Crystal  Space group  System  Method  E_surf [J m-2]
chalcopyrite SnBeAs2(110) surface  #122  -  r2SCAN+rVV10  0.97
orthorhombic Ni4CoLa(131) surface  #65  -  r2SCAN  1.76
Cu2ZnGeTe2S2  C2  (10-1) surface  r2SCAN  0.42
α-molybdenum digermanide(001) surface  -  -  r2SCAN  1.70